Simulation summary

V_O+NH near the interface of amorphous SiO₂ on amorphous InGaZnO₄, 3.3 Å deep in a-InGaZnO₄, measured from interface 1
functional: TASK
remark: one site in one model; shallow levels aren't counted; the passivant doesn't stay bonded at the defect; includes a wider rearrangement of the stack; a more oxidized form may be more stable; its depth differs with its charge
preferred charge state for a Fermi level at the valence band top of amorphous InGaZnO₄: 6 e

V_O with added N near the a-Al₂O₃/a-InGaZnO₄ interface, 1.2 Å deep in a-Al₂O₃, measured from interface 1
functional: TASK
remark: one site in one model; shallow levels aren't counted; the passivant doesn't stay bonded at the defect; includes a wider rearrangement of the stack; a more oxidized form may be more stable; its depth differs with its charge
preferred charge state for a Fermi level at the valence band top of amorphous InGaZnO₄: 5 e